First-principles data

formula	space group	case	method	remark	result
reaction HF + Ti(NH2)3(NHTi(NH2)3) → TiF(NH2)3 + Ti(NH2)4 in aqueous solution	-	1 M in pure H2O, no dissociation, no explicit solvent waters	ωB97M-V/SMD//B3LYP-D4	checked against only a few measurements; the continuum hydrates HF too weakly	Gibbs energy of reaction at 25 °C -100.0 kJ/mol; electronic energy of reaction -80.8 kJ/mol
reaction Ru(dmbd)(CO)3(g) + 10 N2O(g) → Ru(s) + 4 CO2(g) + 5 CO(g) + 5 H2(g) + 10 N2(g)	-	dmbd: 2,3-dimethylbutadiene	rev-vdW-DF2	this method missed its lab check, putting depositions too far uphill	electronic reaction energy -16.53 eV; reaction free energy with each gas at 1 bar (200 °C) -26.87 eV; reaction free energy with each gas at 1 bar (300 °C) -28.69 eV; reaction free energy with each gas at 1 bar (400 °C) -30.52 eV
MoO(C6H6) on Mo(110) with 10.7 preadsorbed O atoms per nm²	-	periodic surface cell of 1.12 square nanometres	rev-vdW-DF2	the layer rearranges into a higher form than its reference, and a lower one may exist; the layer has a lower arrangement that the search missed	shortest bond from adsorbate Mo to surface Mo 2.58 Å; shortest bond from adsorbate O to surface Mo 2.06 Å; longest Mo-C bond length within the adsorbate 2.39 Å; longest C-C bond length within the adsorbate 1.43 Å; Mo-O bond length within the adsorbate 2.05 Å
La-doped, O-deficient Pca2_1 HfO2 with La on 6.25% of cation sites and O vacancies on 1.56% (charge-compensating) plus 1.56% (uncompensated) of the O sites	-	0 GPa, Hf30La2O62 quasirandom supercell, single configuration, single domain, 1-axis on the long axis, 3-axis on the polarization vector as defined from cubic fluorite	r²SCAN	not checked against measurements	elastic constant C11 345 GPa; elastic constant C22 372 GPa; elastic constant C33 372 GPa; elastic constant C23 122 GPa; elastic constant C13 102 GPa; elastic constant C12 132 GPa
aluminum on the indium site near the interface of a-Al2O3 on a-In3GaZn2O8	-	at a depth of 2.3 Å in amorphous In3GaZn2O8 from interface 1	HSE	one site in one model; shallow levels aren't counted	stable charge with the Fermi level at the VBM of amorphous In3GaZn2O8 2 e; stable charge with the Fermi level at the CBM of amorphous In3GaZn2O8 0.00 e
diamond cubic silicon	Fd-3m	hydrogen interstitial defect, charge 0, spin 1/2, about D3d symmetry, nucleus: Si with 4 Si at 2.35 to 2.36 Å, 5.69 Å from the atom with the most spin, mean of 6 alike	PBEsol on HSE06 geometries	this charge is never the stable one; probably depends on the cell's size; the isotropic part lacks core polarization	isotropic ²⁹Si hyperfine coupling a -25.7 MHz; axial ²⁹Si hyperfine coupling b (A∥ = a + 2b) -0.68 MHz
low quartz (silica)	-	carbon interstitial defect, net charge -2 e	r²SCAN	-	Bader charge of O (mean over 2 atoms 3.1 Å from the defect's centre) -1.62 e; Bader charge of O (one atom 3.3 Å from the defect's centre) -1.63 e; Bader charge of Si (one atom 3.4 Å from the defect's centre) 3.22 e; Bader charge of O (mean over 2 atoms 3.5 Å from the defect's centre) -1.62 e; Bader charge of O (one atom 4.0 Å from the defect's centre) -1.60 e
gas-phase dissociation TiCl(OMe)⁺ → Ti(OMe) + Cl⁺	-	-	ωB97M-V//ωB97X-D3(BJ)	not checked against measurements; a ground state's spin is unsure	dissociation energy at 0 K 11.11 eV